{"compound": "RuMo5Nb6", "space_group": "No. 71", "system": "(001) surface, 6.8 Å thick layer", "method": "r2SCAN", "γ_surf [J/m2]": 2.99}
{"compound": "Sc3SiS2", "space_group": "No. 71", "method": "AM05", "DOS within ~0.4 eV of E_F [states/eV per atom]": 0.332}
{"compound": "Al2BP2As", "space_group": "No. 156", "method": "DSH", "calculated widest band gap in the vicinity of the Fermi level [eV]": 1.861, "calculated energy gap between occupied and unoccupied states [eV]": 1.861}
{"compound": "Cu2SiSeTe2", "space_group": "No. 36", "method": "PET-OMat-S+D3(BJ) (machine-learned potential)", "volume [Å³/atom]": 23.6}
{"compound": "PtZrSi2", "space_group": "No. 63", "system": "(001) surface, 5.9 Å thick layer", "method": "r2SCAN", "DOS within ~0.2 eV of E_F [states/eV per atom]": 0.671}
{"compound": "PdRhScMg", "space_group": "No. 216", "system": "(110) surface, 8.9 Å thick layer", "method": "HISS", "work function φ [eV]": 4.04}
{"compound": "beta-W-type InNb3", "system": "Hf_Nb center, 1 of 24 replaced", "method": "PET-OMAD-S (machine-learned potential)", "energy of substitution [eV]": -0.15}
{"compound": "CoMoNb2", "space_group": "No. 123", "method": "SCAN+rVV10", "net magnetic moment μ [Bohr magnetons per atom]": 0.35}
{"compound": "ZnLi4N2", "space_group": "No. 166", "system": "(11-20) surface, 7.2 Å thick layer", "method": "HSE06", "electron affinity (EA) [eV]": 2.09}
{"compound": "Zn2Au2Sr", "space_group": "No. 129", "system": "(100) surface, 6.8 Å thick layer", "method": "LDA", "work function φ [eV]": 3.45}
{"compound": "PdSrTe", "space_group": "No. 109", "system": "(110) surface, 9.4 Å thick layer", "method": "PET-OMAD-S (machine-learned potential)", "γ_surf [J/m2]": 0.57}
{"compound": "Al5Rh4Ti", "space_group": "No. 123", "system": "(110) surface, 4.2 Å thick layer", "method": "r2SCAN", "γ_surf [J/m2]": 2.04}
{"compound": "zinc titanium nitride (ZnTiN2)", "space_group": "No. 122", "system": "V_Ti^0 center, 40-atom supercell", "method": "HSE06", "remark": "doubtful", "calculated widest band gap in the vicinity of the Fermi level [eV]": 1.364}
{"compound": "GaAuS2", "space_group": "No. 9", "system": "(010) surface, 8.4 Å thick layer", "method": "HSE06", "calculated lowest direct bandgap [eV]": 2.837}
{"compound": "Zn3CoMg2", "space_group": "No. 166", "system": "V_Co^0 center, 24-atom cell, chemical potentials of the pure elements", "method": "r2SCAN", "ΔE_f [eV]": 0.73}
{"compound": "B4AsP3", "space_group": "No. 215", "method": "r2SCAN", "electron band mass [m_0]": 0.31}
{"compound": "Rb2In3", "space_group": "I4/mmm", "method": "TPSSh", "remark": "doubtful", "calculated electronic band gap [eV]": 0.40}
{"compound": "GaIn3Te4", "space_group": "No. 65", "system": "Hg_Ga center, 1 of 4 replaced", "method": "PBEsol", "DOS within ~0.4 eV of E_F [states/eV per atom]": 0.398}
{"compound": "TaHfS2Se2", "space_group": "No. 8", "method": "optPBE-vdW", "DOS within ~0.4 eV of E_F [states/eV per atom]": 0.343}
{"compound": "Ni2MgO4", "space_group": "No. 12", "method": "PBEsol", "remark": "doubtful: the average over energy may be far from the value at the Fermi level itself, and can even change the other way", "DOS within ~0.4 eV of E_F [states/eV per atom]": 0.429}
{"compound": "Sn2Hf3Se5Te5", "space_group": "No. 1", "system": "V_Hf^0 center (site 3 of 3), 30-atom cell, chemical potentials of the pure elements", "method": "rev-vdW-DF2", "remark": "doubtful: it includes the strain energy of another functional's geometry", "ΔE_f [eV]": 4.35}
{"compound": "W3B", "space_group": "No. 63", "system": "H_i^0 center, 24-atom supercell", "method": "LDA", "DOS within ~0.4 eV of E_F [states/eV per atom]": 0.503}
{"compound": "EuLiO2", "space_group": "No. 62", "system": "(100) surface, 5.6 Å thick layer", "method": "HSE06", "remark": "doubtful", "electron affinity (EA) [eV]": 2.26}
{"compound": "manganese monoselenide (MnSe)", "space_group": "No. 129", "system": "In_Mn center, 1 of 16 replaced", "method": "rVV10", "DOS within ~0.4 eV of E_F [states/eV per atom]": 0.517, "spin polarisation in the vicinity of the Fermi level [%]": -13.53, "net magnetic moment of the simulation cell (spin only) [μB]": 5.101, "largest atomic spin magnetic moment [μB]": 3.727}
{"compound": "hafnium(IV) oxide (HfO2)", "space_group": "No. 60", "system": "(100) surface, 9.8 Å thick layer", "method": "LDA", "electron affinity (EA) [eV]": 3.70, "measured": "HfO2 (phase not stated): electron affinity 2.5 eV"}
{"compound": "Sn6SiO8", "space_group": "#216", "system": "rhenium incorporated on the tin sublattice, doped with 8.33% rhenium", "method": "HSE06", "calculated widest band gap in the vicinity of the Fermi level [eV]": 0.753, "calculated energy gap between occupied and unoccupied states [eV]": 0.753, "net magnetic moment of the simulation cell (spin only) [μB]": 1, "largest atomic spin magnetic moment [μB]": 0.957}
{"compound": "SnClI", "space_group": "No. 62", "system": "Sn_Cl^0 center, 24-atom supercell", "method": "LDA", "remark": "doubtful", "net magnetic moment of the simulation cell (spin only) [μB]": 0.291, "largest atomic spin magnetic moment [μB]": 0.039}
{"compound": "ZrTa2N", "space_group": "P4/nmm", "system": "(100) surface, 4.9 Å film", "method": "PET-OMat-S (machine-learned potential)", "γ_surf [J/m2]": 2.30}
{"compound": "Sr2Sb", "space_group": "No. 139", "system": "(100) surface, 12.4 Å thick layer", "method": "LDA", "work function φ [eV]": 2.79}
{"compound": "MoSi2-type Ti2Pd", "space_group": "I4/mmm", "system": "Fe substituting for Pd, 1 in 9", "method": "r2SCAN", "lattice parameter a [angstrom]": 3.085, "length of lattice vector c [angstrom]": 9.906, "average distance from the dopant site to its 8 nearest neighbors [angstrom]": 2.659, "atomic volume change ΔΩ/Ω_0 [%]": -1.318}
{"compound": "Bi2InTi5", "space_group": "No. 140", "method": "SevenNet-0 (machine-learned potential)", "ΔH_f [eV atom⁻¹]": -0.19}
{"compound": "lutetium(III) fluoride (LuF3)", "space_group": "No. 221", "system": "Li_i^0 center, 32-atom supercell", "method": "PBEsol", "net magnetic moment of the simulation cell (spin only) [μB]": 1, "largest atomic spin magnetic moment [μB]": 0.018}